At the DFT-r2SCAN level, triclinic AgCs2P7 (P1) shows a formation energy of -0.3 eV/atom.

At the DFT-r2SCAN level, tetragonal MoPbRa2O6 (I4/m) shows a density of 8.51 g/cm³, an energy above competing phases of 62 meV/atom and a cohesive energy of 5.22 eV/atom.

According to DFT-r2SCAN, rhombohedral AlCu3Mg2 (R-3m) has a bulk modulus of 98 GPa.

At the DFT-HSE06 level, rhombohedral GaAgCs2F6 (R-3m) shows a calculated band gap of 4.9 eV.

At the DFT-PBE level, KCN (R3m) (compare: mixture) shows a volume in PBE of 20.56 Å³ per atom and a formation energy in PBE of -0.225 eV per atom. Experiment gives KCN (Fm-3m) a formation enthalpy of -26.9 kcal/mol (298 K).

At the DFT-r2SCAN level, Ruddlesden–Popper PbCs2I2Cl2 shows a formation energy of -1.7 eV/atom.

According to DFT-HSE06, SrTa2O6 (P63/mcm) has a calculated band gap of 6.0 eV. Measurements on SrTa2O6 (orthorhombic, Pnma) find a band gap of 4.4 eV.

At the DFT-r2SCAN level, orthorhombic AgCsBr3 (Cmc2_1) shows a volume of 33 Å³/atom.